the reaction Al(C2H5)2(Cp)* → Al(C2H5)(Cp)* + C2H5* on Al-terminated θ-CuAl2(001) / harmonic transition-state theory on RPBE//rev-vdW-DF2 (remark: the reactant is unbound in this method, so this means little) / log10 of the forward rate constant in s⁻¹ at 200 °C 11.6 / log10 of the forward rate constant in s⁻¹ at 300 °C 11.8 / log10 of the forward rate constant in s⁻¹ at 400 °C 12.0
the reaction CCHCHCC* → CHCC* + CHC* on Ru(10-15) / harmonic transition-state theory on rev-vdW-DF2 (remark: this method missed its lab check on barriers) / log10 of the forward rate constant in s⁻¹ at 200 °C 2.8 / log10 of the forward rate constant in s⁻¹ at 300 °C 4.6 / log10 of the forward rate constant in s⁻¹ at 400 °C 5.9 / base-10 logarithm of the per-site reverse rate constant in s⁻¹ at 300 °C and unit coverages 2.9
dissociation of adsorbed SiClI₂ into SiClI* and I* on Si-terminated Mo₃Si(110) / harmonic transition-state theory on r2SCAN+rVV10//rev-vdW-DF2 (remark: the same calculation in rev-vdW-DF2 missed its lab check on barriers) / log10 of the forward rate constant in s⁻¹ at 200 °C 10.6 / log10 of the forward rate constant in s⁻¹ at 300 °C 11.0 / log10 of the forward rate constant in s⁻¹ at 400 °C 11.2 / base-10 logarithm of the per-site reverse rate constant in s⁻¹ at 300 °C and unit coverages 11.0
the reaction CH2C(O)CHC* + O* → CHC(O)CHC* + OH* on Mo(110) / harmonic transition-state theory on optB88-vdW//rev-vdW-DF2 (remark: the same calculation in rev-vdW-DF2 missed its lab check on barriers) / log10 k_fwd (s⁻¹ per site, unit coverages) at 200 °C -3.8 / log10 k_fwd (s⁻¹ per site, unit coverages) at 300 °C -0.9 / log10 k_fwd (s⁻¹ per site, unit coverages) at 400 °C 1.2 / base-10 logarithm of the per-site reverse rate constant in s⁻¹ at 300 °C and unit coverages 9.1
the reaction CH3C* → CH3* + C* on W(110) / harmonic transition-state theory on r2SCAN+rVV10//rev-vdW-DF2 (remark: the same calculation in rev-vdW-DF2 missed its lab check on barriers) / log10 of the forward rate constant in s⁻¹ at 200 °C -5.5 / log10 of the forward rate constant in s⁻¹ at 300 °C -2.3 / log10 of the forward rate constant in s⁻¹ at 400 °C 0.0 / base-10 logarithm of the per-site reverse rate constant in s⁻¹ at 300 °C and unit coverages -3.3
the reaction MoOI4* → MoOI3* + I* on Si-terminated hexagonal MoSi2(10-11) / harmonic transition-state theory on RPBE//rev-vdW-DF2 (remark: the saddle has no imaginary mode on a rigid slab; the saddle is mainly another motion than the bond's breaking; further bonds break past the saddle) / log10 of the forward rate constant in s⁻¹ at 200 °C 10.7 / log10 of the forward rate constant in s⁻¹ at 300 °C 11.0 / log10 of the forward rate constant in s⁻¹ at 400 °C 11.3 / log10 of the reactive sticking probability at 300 °C 0.0
transfer of N(CH₃)₂ from adsorbed Al(N(CH₃)₂)Br to the Al-terminated γ-TiAl(110) surface to leave adsorbed AlBr / harmonic transition-state theory on r2SCAN+rVV10//rev-vdW-DF2 (remark: the same calculation in rev-vdW-DF2 missed its lab check on barriers; the slab's lower magnetic state isn't used) / log10 of the forward rate constant in s⁻¹ at 200 °C 2.7 / log10 of the forward rate constant in s⁻¹ at 300 °C 4.6 / log10 of the forward rate constant in s⁻¹ at 400 °C 5.9 / base-10 logarithm of the per-site reverse rate constant in s⁻¹ at 300 °C and unit coverages 8.5
TiSi(210) surface step from Si₂H₆* + Cl* to SiH₃SiH₂* + HCl* (reaction on the Si-terminated slab, bulk cell b < c < a) / harmonic transition-state theory on optB88-vdW//rev-vdW-DF2 (remark: the same calculation in rev-vdW-DF2 missed its lab check on barriers; an adsorbate has partly split; the barrier may be too low, as DFT didn't follow the whole path; the barrier may be far too high, as the path may not begin at the reactant's lowest pose) / log10 k_fwd (s⁻¹ per site, unit coverages) at 200 °C -8.3 / log10 k_fwd (s⁻¹ per site, unit coverages) at 300 °C -4.4 / log10 k_fwd (s⁻¹ per site, unit coverages) at 400 °C -1.7
the reaction Ti(CH3CH(CH3)O)3(CH3C(CH3)O)* → Ti(CH3CH(CH3)O)3* + CH3C(CH3)O* on Si-terminated C54-TiSi2(111) / harmonic transition-state theory on RPBE//rev-vdW-DF2 / log10 of the forward rate constant in s⁻¹ at 200 °C 5.5 / log10 of the forward rate constant in s⁻¹ at 300 °C 6.9 / log10 of the forward rate constant in s⁻¹ at 400 °C 7.8 / base-10 logarithm of the per-site reverse rate constant in s⁻¹ at 300 °C and unit coverages 0.7
the reaction AlH2Cl* → AlH2* + Cl* on Al-terminated RuAl(100) / harmonic transition-state theory on r2SCAN+rVV10//rev-vdW-DF2 (remark: the same calculation in rev-vdW-DF2 missed its lab check on barriers) / log10 of the forward rate constant in s⁻¹ at 200 °C 4.2 / log10 of the forward rate constant in s⁻¹ at 300 °C 5.7 / log10 of the forward rate constant in s⁻¹ at 400 °C 6.7 / base-10 logarithm of the per-site reverse rate constant in s⁻¹ at 300 °C and unit coverages 9.4 / log10 of the reactive sticking probability at 300 °C 0.0
the reaction MoO2(NH2)Br* → MoO2(NH)Br* + H* on Mo/N-terminated β-Mo2N(001) / harmonic transition-state theory on optB88-vdW//rev-vdW-DF2 (remark: the same calculation in rev-vdW-DF2 missed its lab check on barriers) / log10 of the forward rate constant in s⁻¹ at 200 °C -1.4 / log10 of the forward rate constant in s⁻¹ at 300 °C 1.2 / log10 of the forward rate constant in s⁻¹ at 400 °C 3.0
loss of one Br atom from adsorbed Ti(NH₂)Br to the N/Ti-terminated TiN(100) surface, leaving Ti(NH₂)* and Br* / harmonic transition-state theory on r2SCAN+rVV10//rev-vdW-DF2 (remark: the same calculation in rev-vdW-DF2 missed its lab check on barriers) / log10 of the forward rate constant in s⁻¹ at 200 °C -3.6 / log10 of the forward rate constant in s⁻¹ at 300 °C -0.7 / log10 of the forward rate constant in s⁻¹ at 400 °C 1.3 / base-10 logarithm of the per-site reverse rate constant in s⁻¹ at 300 °C and unit coverages 11.4